Computed values

Au1 Pt2 Y3 Zn3 [P6̄2m], (101̄0) facet, slab thickness = 12.6 Å
functional: hybrid DFT (HSE06)
mean density of states in a window of roughly ±0.2 eV centred on EF: 0.562 states/eV per atom

Cu1 Ir8 [I4/mmm], (1 0 0) facet, slab thickness = 12.1 Å
functional: r2SCAN+SOC
mean density of states in a window of roughly ±0.2 eV centred on EF: 1.229 states/eV per atom

Ir3 Sn2 Ti2 [R3m], (112̄0) facet, slab thickness = 6.6 Å
functional: DFT (r2SCAN)
mean density of states in a window of roughly ±0.2 eV centred on EF: 0.496 states/eV per atom

B20 NiSi [P2₁3], (0 0 1) facet, slab thickness = 11.2 Å
functional: DFT (PBEsol)
mean density of states in a window of roughly ±0.2 eV centred on EF: 0.347 states/eV per atom

Nb5 Se4 [I4/m], (1 0 1) facet, slab thickness = 12.9 Å
functional: DFT (PBEsol)
mean density of states in a window of roughly ±0.2 eV centred on EF: 0.625 states/eV per atom

Mg1 Pt2 Ta1 [P4/mmm], (1 1 0) facet, slab thickness = 8.1 Å
functional: DFT (PBEsol)
mean density of states in a window of roughly ±0.2 eV centred on EF: 0.667 states/eV per atom

ThCuPO [P4/nmm], (100) surface, 5.8 Å film
functional: r2SCAN+D4
mean density of states in a window of roughly ±0.2 eV centred on EF: 0.213 states/eV per atom

Mo1 Se4 Sn1 [Cm], freestanding sheet, 2-layer
functional: DFT (LDA)
mean density of states in a window of roughly ±0.2 eV centred on EF: 0.413 states/eV per atom

B1 Ni2 Pd1 [Cmcm], (0 0 1) facet, slab thickness = 13.3 Å
functional: DFT (PBEsol)
mean density of states in a window of roughly ±0.2 eV centred on EF: 0.652 states/eV per atom

NiAu5 [C2/m], (100) surface, 4.4 Å film
functional: DFT (r2SCAN)
remark: doubtful: the cell's symmetry or starting geometry may have kept it from a lower structure
mean density of states in a window of roughly ±0.2 eV centred on EF: 0.722 states/eV per atom

rutile VO₂, (1 0 0) facet, slab thickness = 11.3 Å
functional: DFT (PBEsol)
mean density of states in a window of roughly ±0.2 eV centred on EF: 0.485 states/eV per atom
degree of spin polarisation around EF: 78.57 %
highest spin moment of any atom: 0.913 μ_B

Al4 Pt2 Rh1 Ru1 [P4mm], (1 1 0) facet, slab thickness = 4.3 Å
functional: r2SCAN+SOC
remark: doubtful
mean density of states in a window of roughly ±0.2 eV centred on EF: 0.549 states/eV per atom